Calculated properties

Crystal & Symmetry & System & Theory & Remark & Result \\
\hline
orthorhombic magnesium metasilicate perovskite(0 0 1) surface & - & 2 O termination above O & DFT (r2SCAN) & - & calculated energy gap at the surface 5.31 eV \\
Se1 Ti2(1 0 0) surface & Pnnm & Se termination above TiSe & DFT (r2SCAN) & - & surface energy 1.14 J m-2 \\
Rb2 Sn1 Te5(1 1 0) surface & I4/mcm & half a plane of Rb termination above Te, from the bulk band edges & r2SCAN+rVV10 & - & electron affinity χ 2.48 eV \\
schafarzikite-type NiSb2O4(1 1 0) surface & - & O termination above Sb and O & r2SCAN+U & - & Δz of surface O (positive away from the slab center) -0.01 Å \\
Pt2 Sb2 Sr1(0 0 1) surface & P4/nmm & Sr termination above Sb & DFT (r2SCAN) & - & work function 2.07 eV \\
V4GaC3 & P63/mmc & (10-10) surface, ending in Ga (out of V2GaC2) over 2 V (out of V4C2), 2 C (out of V2GaC2), V2Ga (out of V2GaC2), V2C2 (out of V4C2), V2C2 (out of V2GaC2) and V2GaC2 & DFT (r2SCAN) & - & direction-averaged surface stress (tensile positive) 2.0 N/m \\
cubic SrNbO3 & - & isolated Co solute atom & DFT (r2SCAN) & it replaces Nb; with a chemical potential of -0.12 eV for the replaced atom & impurity solution energy relative to its pure element 1.74 eV \\
Ni4 Sr1 Zn8 & I4/mmm & neutral Va_{Zn} defect, Wyckoff position 8i (0.34, 0, 0), Zn-rich limit & DFT (r2SCAN) & - & formation energy before geometry optimization 1.22 eV; net moment change 0.0 μ_B \\
Ga1 La1 O5 Sr2 & Fmmm & Mg_{La} defect & r2SCAN with HSE06 band edges & - & E(0/−) - E_VBM 1.11 eV; E_CBM - E(0/−) 3.88 eV \\
Ca3 Ga4 Ge2(1 0 0) surface & C2/m & half a plane of Ca termination above Ga & DFT (r2SCAN) & - & surface energy 0.94 J m-2 \\
monoclinic zirconia & P2_1/c & F_{i}–Sc_{Zr} & hybrid DFT (HSE06) & Sc_Zr–F_i(0) can rearrange into a lower defect; the host may rearrange around Sc_Zr–F_i(0); Sc_Zr–F_i can rearrange into a lower defect; the host may rearrange around F_i(0); F_i can rearrange into a lower defect & binding energy E_b for (Sc_{Zr}–F_{i})× formed from Sc_{Zr}× + F_{i}× (> 0 is attractive) 0.98 eV \\
Cu1 P1 Pt1 Se2(0 1 0) surface & Cmc2_1 & Cu termination above Se & DFT (r2SCAN) & - & work function 4.30 eV \\
α′-gallium(III) sulfide & Cc & Zn_{Ga} defect, on the 4a site, fractional coordinates 0.16, 0.4, 0.49 & r2SCAN with HSE06 band edges & further charges may be stable & E(0/−) - E_VBM 0.86 eV; E_CBM - E(0/−) 2.08 eV \\
orthorhombic zinc silicon nitride & Pna2_1 & Al_{Si} defect & hybrid DFT (HSE06) & further charges may be stable & free-to-bound emission linewidth at room temperature (electron capture in charge state 0) 0.52 eV \\
Ho3 S6 Tb1 & P2_1/m & Tb_{i} defect & r2SCAN with HSE06 band edges & further charges may be stable; 4f levels left out & E(3+/2+) - E_VBM 1.55 eV; E_CBM - E(3+/2+) 0.34 eV; E(2+/+) - E_VBM 1.73 eV; E_CBM - E(2+/+) 0.16 eV; E(+/0) - E_VBM 1.86 eV; E_CBM - E(+/0) 0.04 eV \\
Ti (titanium) & P6_3/mmc & diffusion of interstitial F, hcp & DFT (r2SCAN) & - & ΔE_m for 3D migration 1.51 eV \\